BaAl4S7 in Pmn21, holes
functional: HSE06 + spin-orbit coupling
Seebeck coefficient α for a doping density of 1e+18/cm³ at 600 K: 678 μV/K
Seebeck coefficient α for a doping density of 1e+19/cm³ at 600 K: 480 μV/K
Seebeck coefficient α for a doping density of 1e+20/cm³ at 600 K: 282 μV/K
Seebeck coefficient α for a doping density of 1e+21/cm³ at 600 K: 97 μV/K

Ba2 O6 Sc2 Sr1 in No. 139, electron transport
functional: r²SCAN + spin-orbit coupling
Seebeck coefficient α for a doping density of 1e+18/cm³ at 600 K: -625 μV/K
Seebeck coefficient α for a doping density of 1e+19/cm³ at 600 K: -427 μV/K
Seebeck coefficient α for a doping density of 1e+20/cm³ at 600 K: -229 μV/K
Seebeck coefficient α for a doping density of 1e+21/cm³ at 600 K: -54 μV/K

rhombohedral BaTiO3, electron transport
functional: r²SCAN + spin-orbit coupling
Seebeck coefficient α for a doping density of 1e+18/cm³ at 600 K: -770 μV/K
Seebeck coefficient α for a doping density of 1e+19/cm³ at 600 K: -572 μV/K
Seebeck coefficient α for a doping density of 1e+20/cm³ at 600 K: -376 μV/K
Seebeck coefficient α for a doping density of 1e+21/cm³ at 600 K: -192 μV/K

Bi1 Ca1 O3 in No. 14, hole transport
functional: HSE06 + spin-orbit coupling
Seebeck coefficient α for a doping density of 1e+18/cm³ at 600 K: 688 μV/K
Seebeck coefficient α for a doping density of 1e+19/cm³ at 600 K: 490 μV/K
Seebeck coefficient α for a doping density of 1e+20/cm³ at 600 K: 292 μV/K
Seebeck coefficient α for a doping density of 1e+21/cm³ at 600 K: 106 μV/K

Hf1 Mo2 O8 in No. 164, hole transport
functional: HSE06 + spin-orbit coupling
Seebeck coefficient α for a doping density of 1e+18/cm³ at 600 K: 845 μV/K
Seebeck coefficient α for a doping density of 1e+19/cm³ at 600 K: 647 μV/K
Seebeck coefficient α for a doping density of 1e+20/cm³ at 600 K: 449 μV/K
Seebeck coefficient α for a doping density of 1e+21/cm³ at 600 K: 252 μV/K

Au2 Ba1 Ge1 Te4 in No. 23, electron transport
functional: HSE06 + spin-orbit coupling
Seebeck coefficient α for a doping density of 1e+18/cm³ at 600 K: 4 μV/K
Seebeck coefficient α for a doping density of 1e+19/cm³ at 600 K: -101 μV/K
Seebeck coefficient α for a doping density of 1e+20/cm³ at 600 K: -85 μV/K

B2 Mg1 O5 Sr1 in No. 14, hole transport
functional: r²SCAN + spin-orbit coupling
remark: The holes are so heavy that they may hop rather than move in bands, which the calculation assumes
Seebeck coefficient α for a doping density of 1e+18/cm³ at 600 K: 788 μV/K
Seebeck coefficient α for a doping density of 1e+19/cm³ at 600 K: 590 μV/K
Seebeck coefficient α for a doping density of 1e+20/cm³ at 600 K: 392 μV/K
Seebeck coefficient α for a doping density of 1e+21/cm³ at 600 K: 197 μV/K

double perovskite Ca2ScSbO6, electron transport
functional: r²SCAN + spin-orbit coupling
Seebeck coefficient α for a doping density of 1e+18/cm³ at 600 K: -615 μV/K
Seebeck coefficient α for a doping density of 1e+19/cm³ at 600 K: -419 μV/K
Seebeck coefficient α for a doping density of 1e+20/cm³ at 600 K: -238 μV/K
Seebeck coefficient α for a doping density of 1e+21/cm³ at 600 K: -98 μV/K

P1 Sb1 Sr2 Zn1 in No. 11, hole transport
functional: r²SCAN + spin-orbit coupling
remark: The undoped crystal's own electrons and holes change the coefficient by 10 μV/K or more up to 10¹⁸ per cm³ at 900 K, and the second set's often at heavier doping and lower temperature too. Those values hang on the gap, and on giving electrons and holes the same relaxation time. r2SCAN usually makes a gap too narrow. HSE06 gives these bands a gap of 0.97 eV
Seebeck coefficient α for a doping density of 1e+18/cm³ at 600 K: 450 μV/K
Seebeck coefficient α for a doping density of 1e+19/cm³ at 600 K: 261 μV/K
Seebeck coefficient α for a doping density of 1e+20/cm³ at 600 K: 105 μV/K

CuAu-ordered CuInTe2 in No. 115, hole transport
functional: r²SCAN + spin-orbit coupling
remark: The undoped crystal's own electrons and holes change the coefficient by 10 μV/K or more up to 10¹⁸ per cm³ at 300 K, up to 10¹⁹ at 600 K and up to 10²⁰ at 900 K, and the second set's often at heavier doping and lower temperature too. Those values, of which some even have their sign reversed, hang on the gap, and on giving electrons and holes the same relaxation time. r2SCAN usually makes a gap too narrow. HSE06 gives these bands a gap of 0.63 eV
Seebeck coefficient α for a doping density of 1e+18/cm³ at 600 K: -98 μV/K
Seebeck coefficient α for a doping density of 1e+19/cm³ at 600 K: 230 μV/K
Seebeck coefficient α for a doping density of 1e+20/cm³ at 600 K: 168 μV/K
Seebeck coefficient α for a doping density of 1e+21/cm³ at 600 K: 67 μV/K

alpha-Ag3VO4, hole transport
functional: HSE06 + spin-orbit coupling
Seebeck coefficient α for a doping density of 1e+18/cm³ at 600 K: 697 μV/K
Seebeck coefficient α for a doping density of 1e+19/cm³ at 600 K: 499 μV/K
Seebeck coefficient α for a doping density of 1e+20/cm³ at 600 K: 303 μV/K
Seebeck coefficient α for a doping density of 1e+21/cm³ at 600 K: 122 μV/K

PdAs2 in Pa-3, holes
functional: r²SCAN + spin-orbit coupling
remark: The undoped crystal's own electrons and holes change the coefficient by 10 μV/K or more up to 10²¹ per cm³ at 300 K, up to 10²¹ at 600 K and up to 10²¹ at 900 K, and the second set's often at heavier doping and lower temperature too. Those values hang on the overlap, and on giving electrons and holes the same relaxation time. r2SCAN can close a real gap. HSE06 gives these bands no gap
Seebeck coefficient α for a doping density of 1e+18/cm³ at 600 K: 21 μV/K
Seebeck coefficient α for a doping density of 1e+19/cm³ at 600 K: 22 μV/K
Seebeck coefficient α for a doping density of 1e+20/cm³ at 600 K: 26 μV/K
Seebeck coefficient α for a doping density of 1e+21/cm³ at 600 K: 53 μV/K

B4 O12 Sc3 Y1 in No. 2, electron transport
functional: HSE06 + spin-orbit coupling
Seebeck coefficient α for a doping density of 1e+18/cm³ at 600 K: -703 μV/K
Seebeck coefficient α for a doping density of 1e+19/cm³ at 600 K: -505 μV/K
Seebeck coefficient α for a doping density of 1e+20/cm³ at 600 K: -312 μV/K
Seebeck coefficient α for a doping density of 1e+21/cm³ at 600 K: -143 μV/K

As1 Cd1 Ge1 P1 Sn1 in No. 1, hole transport
functional: HSE06 + spin-orbit coupling
Seebeck coefficient α for a doping density of 1e+18/cm³ at 600 K: -51 μV/K
Seebeck coefficient α for a doping density of 1e+19/cm³ at 600 K: 8 μV/K
Seebeck coefficient α for a doping density of 1e+20/cm³ at 600 K: 134 μV/K
Seebeck coefficient α for a doping density of 1e+21/cm³ at 600 K: 59 μV/K

Be1 S2 Zn1 in No. 115, hole transport
functional: HSE06 + spin-orbit coupling
Seebeck coefficient α for a doping density of 1e+18/cm³ at 600 K: 631 μV/K
Seebeck coefficient α for a doping density of 1e+19/cm³ at 600 K: 434 μV/K
Seebeck coefficient α for a doping density of 1e+20/cm³ at 600 K: 245 μV/K
Seebeck coefficient α for a doping density of 1e+21/cm³ at 600 K: 105 μV/K

Li4TiO4 in Cmcm, electrons
functional: r²SCAN + spin-orbit coupling
remark: The electrons are so heavy that they may hop rather than move in bands, which the calculation assumes
Seebeck coefficient α for a doping density of 1e+18/cm³ at 600 K: -808 μV/K
Seebeck coefficient α for a doping density of 1e+19/cm³ at 600 K: -610 μV/K
Seebeck coefficient α for a doping density of 1e+20/cm³ at 600 K: -411 μV/K
Seebeck coefficient α for a doping density of 1e+21/cm³ at 600 K: -211 μV/K

Ca2 Na3 O6 Ta1 in No. 70, electron transport
functional: r²SCAN + spin-orbit coupling
Seebeck coefficient α for a doping density of 1e+18/cm³ at 600 K: -675 μV/K
Seebeck coefficient α for a doping density of 1e+19/cm³ at 600 K: -477 μV/K
Seebeck coefficient α for a doping density of 1e+20/cm³ at 600 K: -286 μV/K
Seebeck coefficient α for a doping density of 1e+21/cm³ at 600 K: -124 μV/K

LiTiO(PO4) in Pnma, holes
functional: r²SCAN + spin-orbit coupling
Seebeck coefficient α for a doping density of 1e+18/cm³ at 600 K: 763 μV/K
Seebeck coefficient α for a doping density of 1e+19/cm³ at 600 K: 565 μV/K
Seebeck coefficient α for a doping density of 1e+20/cm³ at 600 K: 367 μV/K
Seebeck coefficient α for a doping density of 1e+21/cm³ at 600 K: 172 μV/K

CsAl(SO4)2 in P-3m1, holes
functional: HSE06 + spin-orbit coupling
Seebeck coefficient α for a doping density of 1e+18/cm³ at 600 K: 842 μV/K
Seebeck coefficient α for a doping density of 1e+19/cm³ at 600 K: 644 μV/K
Seebeck coefficient α for a doping density of 1e+20/cm³ at 600 K: 445 μV/K
Seebeck coefficient α for a doping density of 1e+21/cm³ at 600 K: 245 μV/K

Ag3 Bi3 S8 Ti1 in No. 166, hole transport
functional: HSE06 + spin-orbit coupling
Seebeck coefficient α for a doping density of 1e+18/cm³ at 600 K: 551 μV/K
Seebeck coefficient α for a doping density of 1e+19/cm³ at 600 K: 356 μV/K
Seebeck coefficient α for a doping density of 1e+20/cm³ at 600 K: 177 μV/K
Seebeck coefficient α for a doping density of 1e+21/cm³ at 600 K: 66 μV/K

Ag1 As1 O3 in No. 148, electron transport
functional: r²SCAN + spin-orbit coupling
remark: The undoped crystal's own electrons and holes change the coefficient by 10 μV/K or more up to 10¹⁸ per cm³ at 900 K, and the second set's often at heavier doping and lower temperature too. Those values hang on the gap, and on giving electrons and holes the same relaxation time. r2SCAN usually makes a gap too narrow. HSE06 gives these bands a gap of 2.17 eV
Seebeck coefficient α for a doping density of 1e+18/cm³ at 600 K: -422 μV/K
Seebeck coefficient α for a doping density of 1e+19/cm³ at 600 K: -230 μV/K
Seebeck coefficient α for a doping density of 1e+20/cm³ at 600 K: -80 μV/K

SrZnOSe in P63mc, electrons
functional: HSE06 + spin-orbit coupling
Seebeck coefficient α for a doping density of 1e+18/cm³ at 600 K: -395 μV/K
Seebeck coefficient α for a doping density of 1e+19/cm³ at 600 K: -206 μV/K
Seebeck coefficient α for a doping density of 1e+20/cm³ at 600 K: -70 μV/K

cubic spinel ZnIn2O4, hole transport
functional: r²SCAN + spin-orbit coupling
remark: The holes are so heavy that they may hop rather than move in bands, which the calculation assumes
Seebeck coefficient α for a doping density of 1e+18/cm³ at 600 K: 894 μV/K
Seebeck coefficient α for a doping density of 1e+19/cm³ at 600 K: 696 μV/K
Seebeck coefficient α for a doping density of 1e+20/cm³ at 600 K: 497 μV/K
Seebeck coefficient α for a doping density of 1e+21/cm³ at 600 K: 297 μV/K

Na2 Se2 in No. 194, hole transport
functional: r²SCAN + spin-orbit coupling
remark: The undoped crystal's own electrons and holes change the coefficient by 10 μV/K or more up to 10¹⁸ per cm³ at 600 K and up to 10¹⁹ at 900 K, and the second set's often at heavier doping and lower temperature too. Those values, of which some even have their sign reversed, hang on the gap, and on giving electrons and holes the same relaxation time. r2SCAN usually makes a gap too narrow. HSE06 gives these bands a gap of 1.27 eV
Seebeck coefficient α for a doping density of 1e+18/cm³ at 600 K: 662 μV/K
Seebeck coefficient α for a doping density of 1e+19/cm³ at 600 K: 477 μV/K
Seebeck coefficient α for a doping density of 1e+20/cm³ at 600 K: 297 μV/K
Seebeck coefficient α for a doping density of 1e+21/cm³ at 600 K: 152 μV/K